Computed values

Formula	System	Theory	Remark	Binding energy (positive if bound) relative to 2 separate atoms of interstitial F 5.1 Å into the amorphous HfO2 (Fermi level at the VBM of amorphous In2O3) [eV]	Binding energy (positive if bound) relative to 2 separate atoms of interstitial F 5.1 Å into the amorphous HfO2 (Fermi level at mid-gap of amorphous In2O3) [eV]	Binding energy (positive if bound) relative to 2 separate atoms of interstitial F 5.1 Å into the amorphous HfO2 (Fermi level at the CBM of amorphous In2O3) [eV]
complex of one oxygen vacancy and 2 fluorine atoms near the a-HfO2/a-In2O3 interface	within non-crystalline HfO2, 2.0 Å from interface no. 1	HSE06	one site in one model; a lower structure may be missing; not checked against measurements	4.09	3.21	3.21